Calculated properties

## Au₂CoSiO₄ in Pc
r2SCAN results
magnetic moment: 0.38 μB per atom